a-InGaZnO<sub>4</sub> at a low density of 4.75 g/cm³, In atom (bonded to 4 O and 1 H; to 6 O without the defect; 1.91 Å from the defect) at an O vacancy holding one H (charge -1; as H on metal; the missing O was bonded to 1 In and 3 Zn; nearest metals Zn at 1.7 Å, In at 2.0 Å, Zn at 2.3 Å, Zn at 3.1 Å and Zn at 3.2 Å)
functional: HSE06 on r2SCAN geometries
remark: such values missed their lab check, which had only other elements; a learned potential made the glass; it may ionize in a larger cell; metals trap two of the electrons, and in HSE06 such forms are almost never as stable as charge +1
¹¹⁵In NQCC (C_Q): -175 MHz